NpAu2Si2 (I4/mmm); r2SCAN; magnetization M 0.80 μB per atom
Rh4Ni2In2BC (I4/mmm); WC; density of electronic states g(E) within roughly 0.4 eV on either side of the Fermi level 0.442 states/eV per atom
WCrO4 (Cmmm), Sb(W), 1/4 substitution; r2SCAN (remark: not the ground state); highest spin moment of any atom 2.591 Bohr magnetons
ordered Hf0.5Ti0.5SeTe (P3m1), I(Te) (site 2 of 4), 1/12 substitution; vdW-DF2; density of electronic states g(E) within roughly 0.4 eV on either side of the Fermi level 0.479 states/eV per atom
La3Ga6SiGe5 (R3); HSE06; density of electronic states g(E) within roughly 0.4 eV on either side of the Fermi level 0.274 states/eV per atom; alloy formation enthalpy from the P-3m1 parent compounds LaGa2Ge2 and LaGa2Si2 -0.144 meV/atom
GaSF, I substituting for S in a sheet, 1 in 12; r2SCAN (remark: doubtful); net spin magnetic moment per cell 0.498 Bohr magnetons; highest spin moment of any atom 0.012 Bohr magnetons
CrFe2Ni5 (I4/mmm); PBEsol+DMFT; largest paramagnetic-state d-shell local moment at long times 2.040 Bohr magnetons; largest instantaneous d-electron local moment 2.590 Bohr magnetons
Ti5Si (Cmmm), (100) facet, 9.8 Å thick film; BEEF-vdW; density of electronic states g(E) within roughly 0.2 eV on either side of the Fermi level 1.380 states/eV per atom
Pt6Cu5As (Immm), neutral Pt vacancy (next to 1 As, 7 Cu and 4 Pt), 36-atom cell, from the pure elements; HSE06 (remark: doubtful: it includes the strain energy of another functional's geometry); formation energy E_f 1.51 eV
211 MAX phase Ti2AlC, Cr(Ti), 1/16 substitution; r2SCAN; density of electronic states g(E) within roughly 0.4 eV on either side of the Fermi level 0.397 states/eV per atom
sudovikovite (PtSe2), Ag(Pt), 1/9 substitution; LDA; density of electronic states g(E) within roughly 0.4 eV on either side of the Fermi level 0.307 states/eV per atom
HfTaCN (P3m1), (11-20) surface, 7.7 Å film; HSE06 (remark: doubtful: it includes the strain energy of another functional's geometry); surface energy 3.33 J/m²
Ba6NiAu (P-31c), (11-20) facet, 7.7 Å thick film; MS1; work function φ 2.23 eV
Co2PtNi3Al6, (100)-oriented slab, film thickness ca. 12 Å, Miller indices {102} in the underlying tetragonal lattice, Ir substitution at the outermost Co positions; HSE12; calculated electronic band gap 0.00 eV
Y4NbN5 (I4); PBEsol; volume per atom 13.3 Å³ per atom
HfIrSn (F-43m); optB88-vdW; density of electronic states g(E) within roughly 0.2 eV on either side of the Fermi level 1.371 states/eV per atom; Fermi velocity averaged over the Fermi surface 2.528 10⁵ m/s
La4Sn3PbO4 (I4mm); TM (remark: doubtful); density of electronic states g(E) within roughly 0.4 eV on either side of the Fermi level 0.260 states/eV per atom
MgRh2BiO6 (R3), Va(Rh) (q = 0) (site 1 of 2), periodic cell with 40 atoms; PBEsol (remark: doubtful: the average over energy may be far from the value at the Fermi level itself, and can even change the other way); density of electronic states g(E) within roughly 0.4 eV on either side of the Fermi level 0.375 states/eV per atom
AgHS (C2/m), O(i) (q = 0), 24-atom host supercell, chemical potentials taken from the elemental phases; LDA (remark: doubtful: it includes the strain energy of another functional's geometry); formation energy E_f -1.28 eV
Sn3Si5Ge8 (I-4), Ga substituting for Si (site 2 of 3), 1 in 10; MACE-MPA-0 (machine-learned potential); energy of substitution -0.15 eV
VO2 (I4/m), (100) facet, 15.0 Å thick film; SOGGA (remark: doubtful: it includes the strain energy of another functional's geometry); surface energy 0.52 J/m²
ordered Si0.5Ge0.5 (R3), Va(Ge) (q = 0) (next to 2 Ge and 2 Si), periodic cell with 32 atoms; HSE06; calculated E_gap (HOMO-LUMO) 0.000 eV
VMo4GeSi2 (C2/c), Al(Ge), 1/4 substitution; BEEF-vdW; density of electronic states g(E) within roughly 0.4 eV on either side of the Fermi level 0.622 states/eV per atom
SrPb4Se2S3 (Immm); BEEF-vdW; volume per atom 29.2 Å³ per atom
LaLu5Nb2O14 (C2/m); HSE06; formation energy per atom -3.48 eV atom⁻¹
Rb2AgCl7 (C2/m), (100) surface, 10.0 Å film; HSE06; ionization energy 6.84 eV
ordered MnAl0.25Ga0.75Ge (I4mm); SOGGA; magnetization M 0.55 μB per atom
ordered In0.875Ga0.125Te0.375Se0.625 (P3m1), As(Se) (site 2 of 5), 1/15 substitution; rMS-RPBEl (remark: doubtful: the moment doesn't fit the electron count, so bands are partly filled on this k-mesh); net spin magnetic moment per cell 0.556 Bohr magnetons; highest spin moment of any atom 0.081 Bohr magnetons
Mn2Ga2Si (P-3m1); r2SCAN; a 4.055 Å; unit-cell parameter c 5.082 Å; D_calc 6.364 g/cm^3; mean NN distance 2.456 Å; shortest nearest-neighbor distance 2.415 Å
MnCo4Ge6 (I-42m), (001) surface, 4.3 Å film; PBEsol; density of electronic states g(E) within roughly 0.2 eV on either side of the Fermi level 0.817 states/eV per atom; spin polarization P close to the Fermi level 31.28 %; highest spin moment of any atom 4.135 Bohr magnetons
Ba4Ta2O9 (P63/m), Lu(Ba) (site 3 of 3), 1/8 substitution; PBEsol; energy of substitution 0.57 eV
Mg2PtPd (Cmmm); TASK; density of electronic states g(E) within roughly 0.4 eV on either side of the Fermi level 0.216 states/eV per atom